Calculated properties

We ran DFT-PBEsol on Ir4ZnAlB4 in #12 and found that its DOS within ~0.4 eV of E_F is 0.229 states/eV per atom.
When CsKS3 in Cmc21 is calculated with SevenNet-l3i5 (machine-learned potential), the K_0 is 11 GPa.
We ran DFT (LDA) on ZrSi3O8 in #10 (remark: doubtful: it includes the strain energy of another functional's geometry) and found that its ΔE_f is -3.11 eV per atom.
We ran DFT-PBE on S_C in antiperovskite La3InC (12.5% S) and found that its DOS within ~0.4 eV of E_F is 0.708 states/eV per atom.
We ran DFT-PBE on Mg14AlBi in #187 and found that its DOS within ~0.4 eV of E_F is 0.435 states/eV per atom.
When ordered TiSi0.75Ge0.25 in #69 is calculated with DFT-r2SCAN, the unit-cell parameter a is 7.282 angstrom, the b is 7.599 angstrom and the length of lattice vector c is 8.556 angstrom.
We ran MACE-MPA-0 (machine-learned potential) on CSi7 in Pm and found that its ΔE_f is 0.16 eV per atom.
When Al substituting for Si (site 1 of 4) in Ca3LaSi8 in P-4m2 (12.5% Al) is calculated with DFT (LDA), the DOS within ~0.4 eV of E_F is 0.304 states/eV per atom.
We ran MACE-MPA-0 (machine-learned potential) on BaSr2Sn3O9 in #164 and found that its G_VRH is 80.02 GPa, its E_Hill is 200.8 GPa, its maximum zone-centre vibrational frequency of the computational cell is 735.1 cm-1, its ν_VRH is 0.255, its polycrystalline longitudinal sound velocity is 6.183 km s⁻¹ and its polycrystalline shear wave velocity is 3.546 km s⁻¹.
We ran PET-OMAD-S+D3(BJ) (machine-learned potential) on an atomically thin sheet of 4H-SnS2 (5 layers) and found that its cleavage energy E_cl is 0.53 J m⁻².
We ran DFT (LDA) on a (100)-oriented surface of Ag2Se in #63 (4.5 Å film) and found that its CBM depth below vacuum is 4.05 eV.
When a (100)-oriented surface of Si2CGe in #115 (12.2 Å film) is calculated with optB88-vdW, the DOS within ~0.2 eV of E_F is 0.137 states/eV per atom.
When ScTi2N3 in #71 is calculated with PET-OMAD-S (machine-learned potential), the K_0 is 225 GPa.
We ran DFT-r2SCAN on Pb3CSe in #156 and found that its DOS within ~0.2 eV of E_F is 0.370 states/eV per atom.
When Bi_Mo in ordered W0.5Mo0.5Se2 in #12 (1 in 4) is calculated with DFT-HSE06 (remark: doubtful: the step to a band edge, which was taken from another method's bands, may not hold here), the computed energy separation between the highest filled and lowest empty states is 0.000 eV.
We ran revTPSS on K_Ba in perovskite BaSnO3 (25% K) (remark: doubtful: the moment doesn't fit the electron count, so bands are partly filled on this k-mesh) and found that its total magnetization of the cell is 0.632 μ_B and its max. atomic spin moment m_s is 0.046 μ_B.